Simulation summary

With r2SCAN meta-GGA, we obtain for the (11-20) Y2AuCuSi2 surface (P-6m2) (4.2-Å-thick slab) an average nearest-neighbor distance ⟨dNN⟩ of 2.554 Å, a slab thickness d between the centres of the outermost atoms of 2.328 Å and a minimum atomic pair distance r_min of 2.335 Å.
Calculations on the (111) surface of L12 TiAl3 (Pm-3m) (4.6 Å film) with r2SCAN meta-GGA yield an average nearest-neighbor distance ⟨dNN⟩ of 2.721 Å, a slab thickness d between the centres of the outermost atoms of 2.614 Å and a minimum atomic pair distance r_min of 2.708 Å.
Calculations on the (110) surface of AgInBi (F-43m) (7.2 Å film) with r2SCAN meta-GGA yield an average nearest-neighbor distance ⟨dNN⟩ of 2.894 Å, a slab thickness d between the centres of the outermost atoms of 5.158 Å and a minimum atomic pair distance r_min of 2.795 Å.
Calculations on a sheet of HfVSnS6 (Cm) (1 layer) with r2SCAN+D3(BJ) yield an average nearest-neighbor distance ⟨dNN⟩ of 2.444 Å, a separation of the outermost nuclei along the surface normal of 3.005 Å, an a of 3.560 Å and a b-axis lattice constant of 18.53 Å.
Calculations on the (100) surface of SrFeCoSi2 (I-4m2) (11.9 Å film) with DFT (PBEsol) yield an average nearest-neighbor distance ⟨dNN⟩ of 2.401 Å, a slab thickness d between the centres of the outermost atoms of 10.29 Å and a minimum atomic pair distance r_min of 2.186 Å.
With r2SCAN meta-GGA, we obtain for the (11-20) Pt3Ag surface (R-3m) (6.9-Å-thick slab) an average nearest-neighbor distance ⟨dNN⟩ of 2.648 Å, a slab thickness d between the centres of the outermost atoms of 5.778 Å and a minimum atomic pair distance r_min of 2.575 Å.
Calculations on a (0001)-oriented slab of Mn2Ga2Sn (thickness t ≈ 15 Å (ordered-cell indices), Al substitution at the outermost Ga sites) with DFT (PBEsol) yield an average nearest-neighbor distance ⟨dNN⟩ of 2.501 Å, a separation of the outermost nuclei along the surface normal of 13.61 Å and a distance from a substituent to the closest unsubstituted atom of the slab of 2.474 Å.
Calculations on the (100) Ga4AlPSb4 surface (Imm2) (4.2-Å-thick slab) with r2SCAN meta-GGA yield an average nearest-neighbor distance ⟨dNN⟩ of 2.518 Å, a slab thickness d between the centres of the outermost atoms of 3.374 Å and a minimum atomic pair distance r_min of 2.281 Å.